SbSBr (Pnma), -2% biaxial strain in the (010) plane by PET-OMAD-S+D3(BJ) (machine-learned potential) -> energy relative to the unstrained cell 3.257 meV/atom, mean in-plane stress, positive in tension -1.111 GPa
orthorhombic MgSiN<sub>2</sub>, +2% uniaxial strain along [100], other dimensions held by GGA-PBE -> energy relative to the unstrained cell 3.963 meV/atom, uniaxial stress, positive in tension 5.984 GPa